Computed values

| compound | space group | system | observed | method | result |
|---|---|---|---|---|---|
| w-boron nitride | #186 | zinc replacing boron, substitution level 1/18 | - | DFT-PBEsol | substitution energy 6.8 eV |
| β-germanium nitride | - | (0001) slab, 7.8 Å thick layer | - | PBE+D3 | ionization potential 5.9 eV |
| β-NaFeO2-type magnesium silicon nitride | - | neutral nitrogen vacancy (site 1 of 2), 32-atom host supercell | undoped MgSiN2 (Pna21): band gap 5.6 eV (X-ray emission and absorption) | DFT (LDA) | calculated widest gap near the Fermi level 1.905 eV; calculated gap between filled and empty levels 0.235 eV |
| pyrite-type NiS2 | Pa-3 | (001) surface, 8.3 Å film | bulk NiS2 (vaesite, Pa-3): band gap 0.27 eV (300 K, approximate value) | DFT-r2SCAN | calculated band gap 0.0 eV |